{"formula": "FrAuPo2", "sg": "P4/mbm", "xc": "r²SCAN+rVV10", "DOS effective mass md* of the conduction band [m₀]": 3.0, "CB effective density of states at 300 K [cm⁻³]": 1.3e+20, "spacing of the two lowest CBs [eV]": 0.00, "mh* [m₀]": 1.0, "effective hole mass for density of states calculations [m₀]": 3.3, "VB effective density of states at 300 K [cm⁻³]": 1.5e+20}
{"formula": "MnTe₅Zn₄", "sg": "Cm", "xc": "r²SCAN+rVV10", "DOS effective mass md* of the conduction band [m₀]": 2.0, "CB effective density of states at 300 K [cm⁻³]": 7.3e+19, "E(next same-spin CB) − E(lowest CB) [eV]": 0.06, "mh* [m₀]": 0.66, "effective hole mass for density of states calculations [m₀]": 1.2, "VB effective density of states at 300 K [cm⁻³]": 3.4e+19}
{"formula": "FeNiO₈P₂", "sg": "R3", "xc": "r²SCAN+U", "DOS effective mass md* of the conduction band [m₀]": 2.7, "CB effective density of states at 300 K [cm⁻³]": 1.1e+20, "E(next same-spin CB) − E(lowest CB) [eV]": 0.28, "mh* [m₀]": 17, "effective hole mass for density of states calculations [m₀]": 10, "VB effective density of states at 300 K [cm⁻³]": 8.2e+20}
{"formula": "O₇SbScY₂", "sg": "Imma", "xc": "r2SCAN", "DOS effective mass md* of the conduction band [m₀]": 0.57, "CB effective density of states at 300 K [cm⁻³]": 1.1e+19, "spacing of the two lowest CBs [eV]": 0.75, "mh* [m₀]": 1.2, "effective hole mass for density of states calculations [m₀]": 1.6, "VB effective density of states at 300 K [cm⁻³]": 5e+19}
{"formula": "F₄MoO₂Rb₂", "sg": "Ama2", "xc": "r2SCAN", "DOS effective mass md* of the conduction band [m₀]": 14, "CB effective density of states at 300 K [cm⁻³]": 1.3e+21, "spacing of the two lowest CBs [eV]": 0.00, "mh* [m₀]": 12, "effective hole mass for density of states calculations [m₀]": 15, "VB effective density of states at 300 K [cm⁻³]": 1.5e+21}
{"formula": "Cs₄Mg₂PbSn", "sg": "Amm2", "xc": "r2SCAN", "DOS effective mass md* of the conduction band [m₀]": 0.29, "CB effective density of states at 300 K [cm⁻³]": 3.9e+18, "spacing of the two lowest CBs [eV]": 0.01, "mh* [m₀]": 2.3, "effective hole mass for density of states calculations [m₀]": 3.1, "VB effective density of states at 300 K [cm⁻³]": 1.4e+20}
{"formula": "EuO₁₆P₄Y₃", "sg": "Cm", "xc": "r2SCAN", "DOS effective mass md* of the conduction band [m₀]": 20, "CB effective density of states at 300 K [cm⁻³]": 2.3e+21, "E(next same-spin CB) − E(lowest CB) [eV]": 3.74, "mh* [m₀]": 39, "effective hole mass for density of states calculations [m₀]": 17, "VB effective density of states at 300 K [cm⁻³]": 1.7e+21}
{"formula": "LaScF6", "sg": "Fm-3m", "xc": "r2SCAN", "DOS effective mass md* of the conduction band [m₀]": 43, "CB effective density of states at 300 K [cm⁻³]": 7.2e+21, "spacing of the two lowest CBs [eV]": 0.00, "mh* [m₀]": 6.7, "effective hole mass for density of states calculations [m₀]": 24, "VB effective density of states at 300 K [cm⁻³]": 3e+21}
{"formula": "bismuth sulfate", "sg": "C2/c", "xc": "r2SCAN", "DOS effective mass md* of the conduction band [m₀]": 3.7, "CB effective density of states at 300 K [cm⁻³]": 1.8e+20, "spacing of the two lowest CBs [eV]": 0.03, "mh* [m₀]": 4.7, "effective hole mass for density of states calculations [m₀]": 8.7, "VB effective density of states at 300 K [cm⁻³]": 6.5e+20}
{"formula": "Tl2RuOF5", "sg": "I4mm", "xc": "r2SCAN", "DOS effective mass md* of the conduction band [m₀]": 21, "CB effective density of states at 300 K [cm⁻³]": 2.3e+21, "E(next same-spin CB) − E(lowest CB) [eV]": 0.63, "mh* [m₀]": 5.2, "effective hole mass for density of states calculations [m₀]": 5.1, "VB effective density of states at 300 K [cm⁻³]": 2.9e+20}
{"formula": "Bi(IO3)3", "sg": "P21/c", "xc": "r2SCAN", "DOS effective mass md* of the conduction band [m₀]": 0.84, "CB effective density of states at 300 K [cm⁻³]": 1.9e+19, "spacing of the two lowest CBs [eV]": 0.02, "mh* [m₀]": 3.4, "effective hole mass for density of states calculations [m₀]": 4.5, "VB effective density of states at 300 K [cm⁻³]": 2.4e+20}
{"formula": "Mg30CoNbO32", "sg": "P4/mmm", "xc": "r²SCAN+U", "DOS effective mass md* of the conduction band [m₀]": 8.3, "CB effective density of states at 300 K [cm⁻³]": 5.9e+20, "E(next same-spin CB) − E(lowest CB) [eV]": 1.08, "spin splitting between the conduction band edges [eV]": 0.84, "effective hole mass for density of states calculations [m₀]": 18, "VB effective density of states at 300 K [cm⁻³]": 1.9e+21}